According to HSE, the (Hᵢ–N_O) defect complex in orthorhombic hafnium oxide (HfO₂) (No. 29) (charge -1, spin 1/2, on the O site with 3 Hf at a mean 2.10 Å, about C1 symmetry, nucleus: Hf with 6 O at 2.03 to 2.25 Å and 1 N at 2.17 Å, 3.53 Å from the atom with the most spin) (remark: hardly checked against measurements for such a metal; this charge is never the stable one; the electron may be partly the host's own; the orbital term is left out, and may be large; the isotropic part lacks core polarization) has a principal ¹⁷⁷Hf hyperfine value (smallest in size) of 16.4 MHz, a principal ¹⁷⁷Hf hyperfine value (middle in size) of 16.9 MHz and a principal ¹⁷⁷Hf hyperfine value (largest in size) of 17.8 MHz.
According to HSE, Y on Zr's site next to a vacancy of O in HfZrO4 (Pc) (polar orthorhombic phase, Hf and Zr in alternate (001) planes, charge +2, spin 1/2, on the O site with 1 Hf and 2 Zr at a mean 2.11 Å, about C1 symmetry, nucleus: Hf with 7 O at 2.05 to 2.22 Å, 2.14 Å from the atom with the most spin) (remark: the isotropic part lacks core polarization) has a principal ¹⁷⁷Hf hyperfine value (smallest in size) of -21.3 MHz, a principal ¹⁷⁷Hf hyperfine value (middle in size) of -22.8 MHz and a principal ¹⁷⁷Hf hyperfine value (largest in size) of -24.1 MHz.